First-principles data

## tetragonal Zr4VFe5 (#123)
r2SCAN meta-GGA results
mean atomic volume: 15.8 A^3/atom

## monoclinic Rb4SnO3 (#9)
r2SCAN+rVV10 results
mean atomic volume: 24.9 A^3/atom

## triclinic AgV6O15 (#2)
r2SCAN+U results
mean atomic volume: 11.9 A^3/atom

## cubic La5Ir3Ga2 (#199)
r2SCAN meta-GGA results
mean atomic volume: 24.8 A^3/atom

## monoclinic Y2Mn4Al3C3 (#15)
r2SCAN meta-GGA results
mean atomic volume: 13.9 A^3/atom

## tetragonal Y2RuAu (#123)
r2SCAN meta-GGA results
mean atomic volume: 21.2 A^3/atom

## Sc5Si4 (Pnma)
r2SCAN meta-GGA results
mean atomic volume: 19.0 A^3/atom

## MgB2H6 (P1)
r2SCAN meta-GGA results
mean atomic volume: 14.4 A^3/atom

## orthorhombic SrIr2Zn5 (#71)
r2SCAN meta-GGA results
mean atomic volume: 19.1 A^3/atom

## Sc4Rh7Ge6 (Im-3m)
r2SCAN meta-GGA results
mean atomic volume: 15.8 A^3/atom

## C12H9ClN4O3 (Cc)
r2SCAN+rVV10 results
mean atomic volume: 10.6 A^3/atom

## monoclinic LaSc2 (#12)
r2SCAN meta-GGA results
mean atomic volume: 29.0 A^3/atom